Cu$_{2}$ZnO$_{4}$ (Fd$\bar{3}$m) by PBEsol → electronic density of states near the Fermi level (within about 0.4 eV) 0.547 states/eV per atom, spin polarisation near the Fermi level 16.98 %, largest local magnetic moment (spin contribution) 0.770 μB
SrAuZn$_{3}$ (I4mm) by r2SCAN+SOC → electronic density of states near the Fermi level (within about 0.4 eV) 0.468 states/eV per atom
Ca$_{5}$Pd$_{2}$ (C2/c) by LDA → electronic density of states near the Fermi level (within about 0.4 eV) 0.601 states/eV per atom
CrIr$_{5}$ (Cmmm), Mo replacing Cr, 1 out of 6 by HSE06 → electronic density of states near the Fermi level (within about 0.4 eV) 0.600 states/eV per atom, spin polarisation near the Fermi level 20.96 %, total magnetization of the cell 6.832 μB, largest local magnetic moment (spin contribution) 3.013 μB
HfZrIn2N4 (Imma) by vdW-DF2 → electronic density of states near the Fermi level (within about 0.4 eV) 0.200 states/eV per atom
In$_{5}$AlAs$_{6}$ (P$\bar{1}$) by PBEsol → electronic density of states near the Fermi level (within about 0.4 eV) 0.494 states/eV per atom
BaFe$_{2}$C$_{2}$ (I4/mmm), Al replacing Fe, 1 out of 10 by SOGGA11 → electronic density of states near the Fermi level (within about 0.4 eV) 0.677 states/eV per atom
ScNb$_{2}$Rh$_{9}$ (P4/mmm) by r2SCAN+SOC → electronic density of states near the Fermi level (within about 0.4 eV) 0.754 states/eV per atom
ZrFeH (Pmma) by r2SCAN (remark: doubtful: the cells may be in different spin or electronic states, so their differences needn't come from the stated change) → electronic density of states near the Fermi level (within about 0.4 eV) 0.452 states/eV per atom, shear modulus (VRH average) 67.15 GPa, VRH-averaged elastic modulus E 171.0 GPa
Ta$_{2}$CoSi$_{2}$ (C2/m) by LDA → electronic density of states near the Fermi level (within about 0.4 eV) 0.521 states/eV per atom
Ta$_{2}$W$_{3}$Mo$_{2}$ (C2/m) by r2SCAN → electronic density of states near the Fermi level (within about 0.4 eV) 0.514 states/eV per atom
Co5Sn7 (I4mm), Fe substituting for Co (9-fold site), 1 in 15 by PBEsol → electronic density of states near the Fermi level (within about 0.4 eV) 0.663 states/eV per atom
Nb$_{8}$AsP$_{7}$ (Amm2), neutral Nb vacancy (site 4 of 6), 32-site supercell by r2SCAN → electronic density of states near the Fermi level (within about 0.4 eV) 0.402 states/eV per atom
MgNb$_{3}$O$_{8}$ (Cm), Cl replacing O (site 2 of 8), x_Cl = 6.25% by r2SCAN → electronic density of states near the Fermi level (within about 0.4 eV) 0.404 states/eV per atom
Al$_{2}$PAs (P4/mmm) by PBEsol → electronic density of states near the Fermi level (within about 0.4 eV) 0.332 states/eV per atom, shear modulus (VRH average) 46.81 GPa, VRH-averaged elastic modulus E 121.2 GPa, elastic tensor component C$_{11}$ 158.1 GPa, elastic tensor component C$_{12}$ 86.25 GPa, elastic tensor component C$_{13}$ 51.38 GPa
AlPtNi$_{12}$Cu$_{2}$ (I4/mmm) by HISS → electronic density of states near the Fermi level (within about 0.4 eV) 0.211 states/eV per atom, spin polarisation near the Fermi level 0.45 %, largest local magnetic moment (spin contribution) 1.023 μB